crystal; case; method; work function [eV]
In2Rh2Sn; thin film exposing the (10-10) face, about 8 Å thick (on the ordered crystal's own axes), with Pb for the outermost In; DFT-PBEsol; 4.24
Ti6RuFe; (100) film, about 11 Å thick ({110} on the underlying tetragonal axes), with Co for the outermost Fe; DFT-r2SCAN; 4.15